Simulation summary

compound; symmetry; functional; magnetic moment per atom [μB/atom]
Pt2SeCl2; No. 119; DFT (r2SCAN); 0.0